Simulation summary

adsorbed SiH₂Cl₂ on amorphous Ta₂O₅ at an OH coverage of 4.7 groups per nm², molecularly adsorbed at 0.79 per nm² | r2SCAN+rVV10 (remark: one small patch, and a learned potential made the glass; the surface is metastable, as it has a lower form; at best metastable, as a reacted form is lower in r2SCAN+rVV10) | surface deformation energy: 0.80 eV | energy cost of distorting the adsorbate from its free geometry to its adsorbed geometry: 1.47 eV | interaction energy between the deformed adsorbate and the deformed surface: -3.22 eV | ΔE_c,nl on adsorption (nonlocal dispersion term): -0.32 eV | ΔZPE_ads: 0.05 eV | harmonic wavenumber of the highest-frequency adsorbate mode: 2288 cm^-1
O₂ adsorbate on a GaAs(100)-(2×2) slab ending in As dimers that each hold one H atom, molecularly adsorbed at 0.78 per nm² | r2SCAN+rVV10 (remark: a bond of the surface opens) | surface deformation energy: 1.97 eV | energy cost of distorting the adsorbate from its free geometry to its adsorbed geometry: 1.56 eV | interaction energy between the deformed adsorbate and the deformed surface: -4.73 eV | ΔE_c,nl on adsorption (nonlocal dispersion term): -0.14 eV | ΔZPE_ads: 0.05 eV | harmonic wavenumber of the highest-frequency adsorbate mode: 816 cm^-1
BCl₃ precursor or reactant on an unpassivated α-Al₂O₃(11̄02) surface, molecularly adsorbed at 0.82 per nm² | r2SCAN+rVV10 | surface deformation energy: 0.96 eV | energy cost of distorting the adsorbate from its free geometry to its adsorbed geometry: 2.04 eV | interaction energy between the deformed adsorbate and the deformed surface: -5.74 eV | ΔE_c,nl on adsorption (nonlocal dispersion term): -0.42 eV | ΔZPE_ads: 0.04 eV | harmonic wavenumber of the highest-frequency adsorbate mode: 1047 cm^-1
ZrCl₄ adsorbed on α-cristobalite SiO₂(101) with 4.9 Si-H per nm², molecularly adsorbed at 0.61 per nm² | r2SCAN+rVV10 | surface deformation energy: 0.09 eV | energy cost of distorting the adsorbate from its free geometry to its adsorbed geometry: 0.32 eV | interaction energy between the deformed adsorbate and the deformed surface: -0.81 eV | ΔE_c,nl on adsorption (nonlocal dispersion term): -0.36 eV | ΔZPE_ads: 0.02 eV | harmonic wavenumber of the highest-frequency adsorbate mode: 409 cm^-1
Si2H6 adsorbed on a free monolayer of WSe2, coverage 0.66 per nm², intact | r2SCAN+rVV10 | surface deformation energy: 0.00 eV | energy cost of distorting the adsorbate from its free geometry to its adsorbed geometry: 0.05 eV | interaction energy between the deformed adsorbate and the deformed surface: -0.33 eV | ΔE_c,nl on adsorption (nonlocal dispersion term): -0.24 eV
NF₃ on Si₀.₅Ge₀.₅(100) whose Si–Ge dimers carry OH on Si and H on Ge, alternating sides along the row, molecularly adsorbed at 0.82 per nm² | r2SCAN+rVV10 (remark: one random arrangement of the alloy; at best metastable, as a reacted form is lower in r2SCAN+rVV10) | surface deformation energy: 0.01 eV | energy cost of distorting the adsorbate from its free geometry to its adsorbed geometry: 0.01 eV | interaction energy between the deformed adsorbate and the deformed surface: -0.27 eV | ΔE_c,nl on adsorption (nonlocal dispersion term): -0.15 eV | ΔZPE_ads: 0.02 eV | harmonic wavenumber of the highest-frequency adsorbate mode: 1035 cm^-1
adsorbed AsH₃ on bare Al(111), molecularly adsorbed at 0.91 per nm² | r2SCAN+rVV10 | surface deformation energy: 0.01 eV | energy cost of distorting the adsorbate from its free geometry to its adsorbed geometry: 0.04 eV | interaction energy between the deformed adsorbate and the deformed surface: -0.36 eV | ΔE_c,nl on adsorption (nonlocal dispersion term): -0.16 eV | ΔZPE_ads: 0.03 eV | harmonic wavenumber of the highest-frequency adsorbate mode: 2200 cm^-1
NH2 adsorbed on bare Au(111), coverage 0.86 per nm², intact | r2SCAN+rVV10 (remark: the real surface's reconstruction is left out) | surface deformation energy: 0.30 eV | energy cost of distorting the adsorbate from its free geometry to its adsorbed geometry: 0.03 eV | interaction energy between the deformed adsorbate and the deformed surface: -2.08 eV | ΔE_c,nl on adsorption (nonlocal dispersion term): -0.18 eV | ΔZPE_ads: 0.19 eV | harmonic wavenumber of the highest-frequency adsorbate mode: 3563 cm^-1
Sn(NMe2)4 adsorbed on hydroxylated wurtzite ZnO(10-10), with 3.0 terminal OH, 3.0 bridging OH and 3.0 H2O per nm², molecularly adsorbed at 0.75 per nm² | r2SCAN+rVV10 (remark: at best metastable, as a reacted form is lower in r2SCAN+rVV10) | surface deformation energy: 0.22 eV | energy cost of distorting the adsorbate from its free geometry to its adsorbed geometry: 0.40 eV | interaction energy between the deformed adsorbate and the deformed surface: -1.84 eV | ΔE_c,nl on adsorption (nonlocal dispersion term): -0.78 eV
WCl₅-adsorbed slab of hydroxylated β-Ga₂O₃(010) with 5.8 terminal OH and 5.8 bridging OH per nm², molecularly adsorbed at 0.73 per nm² | r2SCAN+rVV10 (remark: a bond of the surface opens) | surface deformation energy: 5.36 eV | energy cost of distorting the adsorbate from its free geometry to its adsorbed geometry: 2.07 eV | interaction energy between the deformed adsorbate and the deformed surface: -10.07 eV | ΔE_c,nl on adsorption (nonlocal dispersion term): -0.64 eV | ΔZPE_ads: 0.03 eV | harmonic wavenumber of the highest-frequency adsorbate mode: 371 cm^-1
CF4 adsorbed on hydroxylated bixbyite In2O3(111), with 3.4 bridging OH per nm², coverage 0.56 per nm², intact | r2SCAN+rVV10 | surface deformation energy: 0.00 eV | energy cost of distorting the adsorbate from its free geometry to its adsorbed geometry: 0.00 eV | interaction energy between the deformed adsorbate and the deformed surface: -0.35 eV | ΔE_c,nl on adsorption (nonlocal dispersion term): -0.23 eV | ΔZPE_ads: 0.01 eV | harmonic wavenumber of the highest-frequency adsorbate mode: 1249 cm^-1
CF₂ on copper (100) covered by half a monolayer of Cl in fourfold hollow sites (c(2×2) overlayer), molecularly adsorbed at 0.99 per nm² | r2SCAN+rVV10 (remark: a bond of the surface opens) | surface deformation energy: 1.22 eV | energy cost of distorting the adsorbate from its free geometry to its adsorbed geometry: 0.08 eV | interaction energy between the deformed adsorbate and the deformed surface: -1.58 eV | ΔE_c,nl on adsorption (nonlocal dispersion term): -0.24 eV | ΔZPE_ads: 0.08 eV | harmonic wavenumber of the highest-frequency adsorbate mode: 1062 cm^-1
W(NtBu)2(NMe2)2 adsorbed on bare hexagonal La2O3(0001), molecularly adsorbed at 0.62 per nm² | r2SCAN+rVV10 | surface deformation energy: 0.48 eV | energy cost of distorting the adsorbate from its free geometry to its adsorbed geometry: 1.79 eV | interaction energy between the deformed adsorbate and the deformed surface: -4.49 eV | ΔE_c,nl on adsorption (nonlocal dispersion term): -1.11 eV
HNMe2 adsorbed on AlN(10-10), with one OH on each top Al and one H on each top N, molecularly adsorbed at 1.08 per nm² | r2SCAN+rVV10 (remark: the surface is metastable, as it has a lower form) | surface deformation energy: 0.16 eV | energy cost of distorting the adsorbate from its free geometry to its adsorbed geometry: 0.01 eV | interaction energy between the deformed adsorbate and the deformed surface: -0.82 eV | ΔE_c,nl on adsorption (nonlocal dispersion term): -0.19 eV
C₂H₆ on GaN(0001) terminated by a 3:1 mix of OH and H₂O on the top Ga atoms, molecularly adsorbed at 0.95 per nm² | r2SCAN+rVV10 (remark: the slab has an unscreened polarization field; the surface is metastable, as it has a lower form) | surface deformation energy: 0.00 eV | energy cost of distorting the adsorbate from its free geometry to its adsorbed geometry: 0.00 eV | interaction energy between the deformed adsorbate and the deformed surface: -0.23 eV | ΔE_c,nl on adsorption (nonlocal dispersion term): -0.15 eV
HfCp(NMe2)3 adsorbed on Si(111), with one Cl on each top Si atom, molecularly adsorbed at 0.87 per nm² | r2SCAN+rVV10 (remark: the gap nearly closes, so it's sensitive to the cell and method) | surface deformation energy: 0.00 eV | energy cost of distorting the adsorbate from its free geometry to its adsorbed geometry: 0.03 eV | interaction energy between the deformed adsorbate and the deformed surface: -0.60 eV | ΔE_c,nl on adsorption (nonlocal dispersion term): -0.49 eV
SiH2(NHtBu)2 adsorbed on bare Ta(110), molecularly adsorbed at 0.81 per nm² | r2SCAN+rVV10 (remark: at best metastable, as a reacted form is lower in r2SCAN+rVV10) | surface deformation energy: 0.61 eV | energy cost of distorting the adsorbate from its free geometry to its adsorbed geometry: 2.35 eV | interaction energy between the deformed adsorbate and the deformed surface: -6.47 eV | ΔE_c,nl on adsorption (nonlocal dispersion term): -0.91 eV
SiMe3(NHSiMe3) adsorbed on θ-TaN(0001), with a full layer of NH in the places of the next N, molecularly adsorbed at 1.12 per nm² | r2SCAN+rVV10 (remark: an idealized termination) | surface deformation energy: 0.02 eV | energy cost of distorting the adsorbate from its free geometry to its adsorbed geometry: 0.08 eV | interaction energy between the deformed adsorbate and the deformed surface: -0.84 eV | ΔE_c,nl on adsorption (nonlocal dispersion term): -0.64 eV
NMe3 adsorbed on bare monoclinic ZrO2(-111), coverage 0.75 per nm², intact | r2SCAN+rVV10 | surface deformation energy: 0.27 eV | energy cost of distorting the adsorbate from its free geometry to its adsorbed geometry: 0.06 eV | interaction energy between the deformed adsorbate and the deformed surface: -1.79 eV | ΔE_c,nl on adsorption (nonlocal dispersion term): -0.44 eV
SiH₂Cl₂/H₂S-precovered zinc-blende ZnS(110) (one H₂S per top Zn, 33% split into SH and H), molecularly adsorbed at 0.82 per nm² | r2SCAN+rVV10 | surface deformation energy: 0.01 eV | energy cost of distorting the adsorbate from its free geometry to its adsorbed geometry: 0.01 eV | interaction energy between the deformed adsorbate and the deformed surface: -0.44 eV | ΔE_c,nl on adsorption (nonlocal dispersion term): -0.23 eV | ΔZPE_ads: 0.02 eV | harmonic wavenumber of the highest-frequency adsorbate mode: 2291 cm^-1
SiMe3(NHSiMe3) adsorbed on hydroxylated monoclinic HfO2(001), with 7.6 bridging OH per nm², molecularly adsorbed at 0.95 per nm² | r2SCAN+rVV10 | surface deformation energy: 0.10 eV | energy cost of distorting the adsorbate from its free geometry to its adsorbed geometry: 0.11 eV | interaction energy between the deformed adsorbate and the deformed surface: -1.22 eV | ΔE_c,nl on adsorption (nonlocal dispersion term): -0.63 eV
acetylacetone (enol) adsorbed on bare tetragonal SrTiO3(001), TiO2-ended, molecularly adsorbed at 0.83 per nm² | r2SCAN+rVV10 (remark: the real surface's reconstruction is left out; at best metastable, as a reacted form is lower in r2SCAN+rVV10) | surface deformation energy: 1.68 eV | energy cost of distorting the adsorbate from its free geometry to its adsorbed geometry: 2.18 eV | interaction energy between the deformed adsorbate and the deformed surface: -5.41 eV | ΔE_c,nl on adsorption (nonlocal dispersion term): -0.53 eV
W(NtBu)2(NMe2)2 adsorbed on hydroxylated rutile SnO2(110), with 4.7 terminal OH and 4.7 bridging OH per nm², coverage 0.58 per nm², intact | r2SCAN+rVV10 (remark: the gap nearly closes, so it's sensitive to the cell and method; at best metastable, as a reacted form is lower in r2SCAN+rVV10) | surface deformation energy: 0.05 eV | energy cost of distorting the adsorbate from its free geometry to its adsorbed geometry: 0.09 eV | interaction energy between the deformed adsorbate and the deformed surface: -1.10 eV | ΔE_c,nl on adsorption (nonlocal dispersion term): -0.78 eV
W(NtBu)2(NMe2)2 adsorbed on a free monolayer of WS2, molecularly adsorbed at 0.72 per nm² | r2SCAN+rVV10 | surface deformation energy: 0.00 eV | energy cost of distorting the adsorbate from its free geometry to its adsorbed geometry: 0.01 eV | interaction energy between the deformed adsorbate and the deformed surface: -0.82 eV | ΔE_c,nl on adsorption (nonlocal dispersion term): -0.72 eV
SiMe3(NMe2) adsorbed on bare GaP(110), molecularly adsorbed at 0.80 per nm² | r2SCAN+rVV10 | surface deformation energy: 0.46 eV | energy cost of distorting the adsorbate from its free geometry to its adsorbed geometry: 0.30 eV | interaction energy between the deformed adsorbate and the deformed surface: -1.87 eV | ΔE_c,nl on adsorption (nonlocal dispersion term): -0.48 eV
hexafluorobutadiene adsorbed on Ge(100)-(2×1), with one OH and one H on each dimer, and every OH on the same side of the row, molecularly adsorbed at 0.78 per nm² | r2SCAN+rVV10 (remark: at best metastable, as a reacted form is lower in r2SCAN+rVV10) | surface deformation energy: 0.04 eV | energy cost of distorting the adsorbate from its free geometry to its adsorbed geometry: 0.01 eV | interaction energy between the deformed adsorbate and the deformed surface: -0.50 eV | ΔE_c,nl on adsorption (nonlocal dispersion term): -0.26 eV
diethylzinc on bare ZrN(100), molecularly adsorbed at 0.73 per nm² | r2SCAN+rVV10 | surface deformation energy: 0.18 eV | energy cost of distorting the adsorbate from its free geometry to its adsorbed geometry: 0.69 eV | interaction energy between the deformed adsorbate and the deformed surface: -2.59 eV | ΔE_c,nl on adsorption (nonlocal dispersion term): -0.52 eV
OH adsorbate on an InP(100)-(2×2) slab ending in P dimers that each hold one H atom, molecularly adsorbed at 0.72 per nm² | r2SCAN+rVV10 (remark: a bond of the surface opens) | surface deformation energy: 2.29 eV | energy cost of distorting the adsorbate from its free geometry to its adsorbed geometry: 0.01 eV | interaction energy between the deformed adsorbate and the deformed surface: -4.74 eV | ΔE_c,nl on adsorption (nonlocal dispersion term): -0.05 eV | ΔZPE_ads: 0.13 eV | harmonic wavenumber of the highest-frequency adsorbate mode: 3385 cm^-1